We ran DFT-HSE06 on a Ti₃Al₇(1 1 0) slab (space group C2/m) (3.7 Å film) and found that its density of states within about 0.2 eV of the Fermi level is 0.265 states/eV per atom.
We ran HISS on Ti₃MoCo₂ (space group P4/mmm) and found that its density of states within about 0.2 eV of the Fermi level is 0.567 states/eV per atom.
When a Mg₂NiSi(11-20) slab (space group P6₃/mmc) (6.1 Å film) is calculated with MS-PBEl (remark: doubtful), the density of states within about 0.2 eV of the Fermi level is 0.427 states/eV per atom.
When a WPt₂(0 1 0) slab (space group Immm) (9.9 Å film) is calculated with DFT-HSE06, the density of states within about 0.2 eV of the Fermi level is 0.535 states/eV per atom.
We ran r²SCAN+SOC on the (110) surface of La4HfAs5 (space group I4) (13.3 Å film) and found that its density of states within about 0.2 eV of the Fermi level is 0.253 states/eV per atom.
We ran r²SCAN+rVV10 on a NbWO₄(1 1 0) slab (space group I4₁md) (4.9 Å film) and found that its density of states within about 0.2 eV of the Fermi level is 0.140 states/eV per atom.
When a (100) film of VTaC₂ (about 13 Å thick, with W for the outermost V) is calculated with DFT-HSE06, the density of states within about 0.2 eV of the Fermi level is 0.348 states/eV per atom.
When a (100) film of VPd₂ (about 12 Å thick) is calculated with DFT-PBEsol, the density of states within about 0.2 eV of the Fermi level is 0.954 states/eV per atom.
When a La₃RhNi₂Sn₃(10-10) slab (space group P-62m) (12.8 Å film) is calculated with HISS, the density of states within about 0.2 eV of the Fermi level is 0.332 states/eV per atom.
We ran DFT-PBEsol on Zr₂MoGe₂ (space group P4/mbm) and found that its density of states within about 0.2 eV of the Fermi level is 0.334 states/eV per atom.
We ran DFT-PBEsol on a Fe₅C₂(0 0 1) slab (space group C2/c) (12.2 Å film) and found that its density of states within about 0.2 eV of the Fermi level is 0.903 states/eV per atom, its spin polarisation near the Fermi level is -25.33 % and its largest spin moment on one atom is 2.519 μB.
We ran vdW-DF3-opt2 on Ir₃PtGa₄ (space group P4/mmm) and found that its density of states within about 0.2 eV of the Fermi level is 0.246 states/eV per atom.